DFT results

CuBa₂AsP (No. 59) by r2SCAN+rVV10 -> number of electrons in occupied 5p states per Ba atom 6.0, centroid of the occupied Ba 5p PDOS (EF = 0) -13.11 eV, number of electrons in occupied 3d states per Cu atom 9.7, centroid of the occupied Cu 3d PDOS (EF = 0) -2.82 eV, number of electrons in occupied 4s states per As atom 1.8, centroid of the occupied As 4s PDOS (EF = 0) -9.64 eV
Sn₅Au₃Ba₂ (No. 15) by DFT (r2SCAN) -> number of electrons in occupied 5p states per Sn atom 3.0, centroid of the occupied Sn 5p PDOS (EF = 0) -2.98 eV
CuLaO₃ (No. 127) by DFT (r2SCAN) -> number of electrons in occupied 5d states per La atom 1.1, occupied La 5d band centre relative to the VBM -3.17 eV, number of electrons in occupied 4f states per La atom 0.2, occupied La 4f band centre relative to the VBM -2.16 eV, number of electrons in occupied 3d states per Cu atom 8.9, occupied Cu 3d band centre relative to the VBM -3.72 eV
Ba2PtSe (R-3m) by r2SCAN+rVV10 -> number of electrons in occupied 5p states per Ba atom 6.0, occupied Ba 5p band centre relative to the VBM -11.93 eV, number of electrons in occupied 5d states per Pt atom 9.7, occupied Pt 5d band centre relative to the VBM -0.70 eV, number of electrons in occupied 4p states per Se atom 5.4, occupied Se 4p band centre relative to the VBM -0.99 eV